DFT-HSE06 gives C on O's site next to Mg on Hf's site in HfO2 (Pca21) (charge +1, spin 1/2, on the O site with 3 Hf at a mean 2.10 Å, about C1 symmetry, nucleus: C with 2 O at 1.39 to 1.41 Å, 1 Mg at 2.22 Å and 1 Hf at 2.26 Å, part of the defect and with the most spin) (remark: the electron may be partly the host's own) a ¹³C isotropic hyperfine parameter a_iso of 74.6 MHz, a ¹³C anisotropic hyperfine parameter b (A∥ = a + 2b) of 62.7 MHz, a N↑ − N↓ in the atom's Voronoi cell of 0.579 electrons, a l = 0 projected spin population in the atom's PAW sphere of 0.021 electrons and a p contribution to the site's PAW-sphere spin magnetisation of 0.311 electrons.
DFT-PBEsol predicts that B at the (20-21)[1-210] symmetric tilt boundary in hexagonal close-packed Ru (solute coverage of 1.39 nm⁻²) (remark: the same calculation in r2SCAN missed its lab check) has a ΔE_seg of the lowest-energy segregation site vs. the most stable bulk Ru site (negative = favourable) of -1.63 eV.
r2SCAN+rVV10 predicts that the etch step (*Ge)(*GeH)GeF2 + HF(g) + H2O(g) → (*GeH)GeF3 + *GeH + H2O(g) (HF breaking the Ge-Ge back bond, with H2O as the proton's relay; once the site has reacted with 1 HF) on H-Ge(110) surface with each top Ge atom singly terminated (1.36 nm² supercell) (remark: not checked against measurements; other bonds change too) has a net energy change from isolated reactants to isolated products of 0.72 eV and a reaction energy from separated reactants to adsorbed products of 0.37 eV.
r2SCAN on r2SCAN+rVV10 geometries predicts that a surface Si atom (bonded to 3 N and H; 0.4 Å below the adsorbate-free surface's top heavy atom; one of 3 alike) beside intact adsorbed trisilylamine on bare β-Si3N4(0001) (coverage 0.67 per nm²) (remark: the surface is metastable, as it has a lower form; at best metastable, as a reacted form is lower) has a Si Bader charge (ground state) of 2.95 e and a Bader charge on Si in the core-hole state, including the charge of the hole of 2.72 e.
DFT-r2SCAN gives an In atom (bonded to 4 O; 2.91 Å from the defect) at interstitial H (charge -1; as H on metal; nearest metals Ga at 1.8 Å, Zn at 1.8 Å, Zn at 2.8 Å, In at 2.9 Å and Ga at 3.1 Å) in amorphous mixed oxide of indium, gallium and zinc in the atomic proportions 1:3:2 (remark: such values missed their lab check, which had only other elements; a learned potential made the glass; usually not the lowest form at this charge) a C_Q (e²qQ/h) of ¹¹⁵In of -214 MHz and an EFG asymmetry parameter η of 0.44.
DD-PBE0 on HSE06 geometries predicts that Ag on Ti's site in rutile TiO2 (P42/mnm) (charge 0, spin 1/2, about D2h symmetry, nucleus: O with 2 Ti at 1.89 to 1.90 Å and 1 Ag at 2.09 Å, 2.09 Å from the atom with the most spin, mean of 2 alike) (remark: this charge is never the stable one) has a ¹⁷O isotropic hyperfine coupling constant of -82.4 MHz, an anisotropic part b of the ¹⁷O hyperfine interaction (A∥ = a_iso + 2b) of -25.5 MHz, an oxygen-17 quadrupole coupling constant (QCC) of -4.89 MHz and a N↑ − N↓ in the atom's Voronoi cell of 0.166 electrons.
PBE0-D4//rev-vdW-DF2 predicts that solid Ca(C9H10BN6)2 (C9H10BN6 has SMILES c1cnn([BH-](n2cccn2)n2cccn2)c1) (molecular crystal, space group P21/c, Z = 4 in the primitive cell, hypothetical structure based on the Sr analogue) (remark: the same calculation in rev-vdW-DF2 missed its lab check on differences between like compounds; melting and decomposition are ignored; this method overstates metal-organics' vapor pressures, on average over tenfold) has a log10 VP (Pa, 25 °C) of -6.7, a log10 VP (Pa, 125 °C) of -0.1, a log10 VP (Pa, 175 °C) of 2.0, a log10 VP (Pa, 225 °C) of 3.8 and a temperature at which the vapour pressure of the solid reaches 1 Torr of 451 K.
PBEsol on r2SCAN geometries gives dissolved Ca in tetragonal WSi2 (tungsten silicide) (I4/mmm) (chemical-potential range limited by precipitation of the pure elements or by vacancies forming spontaneously, without other compounds as competing phases) (remark: the same calculation in r2SCAN missed its lab check; may not be converged with the cell's size; this route is in doubt) an equilibrium activation energy for diffusion by the Si vacancy mechanism, relative to its most stable site (W-rich limit) of 2.13 eV and a Q (V_Si mechanism, equilibrium, Si-rich, from the most stable site) of 4.36 eV.